Computed values

According to r2SCAN+rVV10, a 5-atom zinc nucleus on the clean NiAl(110) surface (lowest-energy flat-lying configuration) (remark: the flat form isn't level) has a minimum Zn-Zn interatomic distance in the cluster of 2.50 angstrom, a minimum distance to surface Ni atoms of 2.43 angstrom, a net atomic charge summed over the cluster, Bader method of 0.00 e, a cluster-projected net spin moment, Hirshfeld scheme of 0.0 μ_B and a cluster/support interaction energy with the isolated cluster kept at its adsorbed geometry (positive for attraction) of 7.31 eV.
According to r2SCAN+rVV10, Zn_6 on Ru(0001) with 1 ML of H in fcc hollows (lowest-energy flat-lying configuration) has a minimum Zn-Zn interatomic distance in the cluster of 2.54 angstrom, a minimum distance to surface H atoms of 2.03 angstrom, a net atomic charge summed over the cluster, Bader method of 1.74 e, a cluster-projected net spin moment, Hirshfeld scheme of 0.0 μ_B and a cluster/support interaction energy with the isolated cluster kept at its adsorbed geometry (positive for attraction) of 6.01 eV.
At the PBEsol level, a cluster of 6 Zn atoms on adsorbate-free tetragonal W<sub>2</sub>N(001) isostructural with β-Mo<sub>2</sub>N (lowest-energy flat-lying configuration) (remark: the surface is metastable, as it has a lower form) shows a minimum Zn-Zn interatomic distance in the cluster of 2.88 angstrom, a minimum distance to surface N atoms of 2.11 angstrom, a net atomic charge summed over the cluster, Bader method of -0.18 e, a cluster-projected net spin moment, Hirshfeld scheme of 0.0 μ_B and a cluster/support interaction energy with the isolated cluster kept at its adsorbed geometry (positive for attraction) of 11.10 eV.
According to r2SCAN+rVV10, a 6-atom Zn cluster on bare β-Si3N4(0001) (lowest flat-lying form) (remark: the surface is metastable, as it has a lower form; the flat form isn't level) has a minimum Zn-Zn interatomic distance in the cluster of 2.47 angstrom, a minimum distance to surface N atoms of 1.93 angstrom, a net atomic charge summed over the cluster, Bader method of 2.72 e, a cluster-projected net spin moment, Hirshfeld scheme of 0.0 μ_B and a cluster/support interaction energy with the isolated cluster kept at its adsorbed geometry (positive for attraction) of 11.20 eV.
According to r2SCAN+rVV10, a 6-atom Zn cluster on bare ZrN(100) (lowest flat-lying form) (remark: the flat form isn't level) has a minimum Zn-Zn interatomic distance in the cluster of 2.43 angstrom, a minimum distance to surface N atoms of 2.15 angstrom, a net atomic charge summed over the cluster, Bader method of -1.32 e, a cluster-projected net spin moment, Hirshfeld scheme of 0.0 μ_B and a cluster/support interaction energy with the isolated cluster kept at its adsorbed geometry (positive for attraction) of 6.36 eV.